First-principles data

[LDA] TiNi2Si6 (P-3m1), (10-10) surface, 12.8 Å film (remark: doubtful: it includes the strain energy of another functional's geometry): surface energy σ = 1.70 J m-2
[optPBE-vdW] Mg2MnI6 (magnesium manganese iodide), neutral manganese vacancy in a sheet, 36 atoms/cell: total spin magnetic moment of the cell = 13 μB, maximum local spin moment = 4.117 μB
[PBEsol] orthorhombic BSF (Amm2), neutral sulfur vacancy, 24-site supercell, all Δμ = 0 relative to the elemental phases (remark: doubtful: it includes the strain energy of another functional's geometry): defect formation energy = 3.84 eV
[r²SCAN] trigonal Ba3ScTa2O9 (barium scandium tantalum oxide) (P-3m1), neutral oxygen self-interstitial, 30 atoms/cell: density of states N(E) averaged over approximately E_F ± 0.4 eV = 0.000 states/eV per atom
[HSE06] InAl2PSb2 (P3m1), (11-20) surface, 10.7 Å film: ⟨d_NN⟩ = 2.553 angstrom, geometric slab thickness excluding atomic radii = 9.797 angstrom, shortest interatomic distance = 2.365 angstrom
[LDA] cubic YB6 (yttrium hexaboride) (Pm-3m), substitutional antimony on the yttrium site, 1 out of 8: density of states N(E) averaged over approximately E_F ± 0.4 eV = 0.197 states/eV per atom
[HSE06] tetragonal Rb2PdH2 (rubidium palladium hydride) (I4/mmm), (110) facet, film thickness 9.0 Å: conduction band minimum below the vacuum level = 1.50 eV
[PET-OMAD-S (machine-learned potential)] tetragonal Ru-Rh compound RuRh3 (I4/mmm): C44 = 211.4 GPa, Poisson's ratio ν_H in the Hill approximation = 0.233, longitudinal acoustic velocity (polycrystalline average) = 6.516 km s⁻¹, transverse elastic wave velocity in the polycrystal = 3.845 km s⁻¹, Debye characteristic temperature from elastic data = 533.6 K; vs experimental value: Rh0.75Ru0.25 (alloy, Fm-3m): Debye temperature = 396.9 K (calorimetric, from 1.4 to 4.2 K data, low-temperature specific heat)
[HSE06] tetragonal ordered HgS0.4Te0.6 (I-4m2), (100) facet, film thickness 6.7 Å (remark: doubtful: the cell's symmetry or starting geometry may have kept it from a lower structure): ionisation energy = 5.33 eV
[optB88-vdW] orthorhombic Nb-Pt compound NbPt2 (Immm), substitutional indium on the platinum site, 1 out of 18 (remark: doubtful: it includes the strain energy of another functional's geometry): substitutional energy = 1.15 eV
[PBEsol] EuHgSnS4 (Ama2): density of states N(E) averaged over approximately E_F ± 0.4 eV = 1.322 states/eV per atom, degree of spin polarisation around E_F = 88.18 %, maximum local spin moment = 6.748 μB
[r²SCAN] orthorhombic Ru-Ir compound RuIr5 (Cmmm), (100) facet, film thickness 5.7 Å: density of states N(E) averaged over approximately E_F ± 0.2 eV = 1.123 states/eV per atom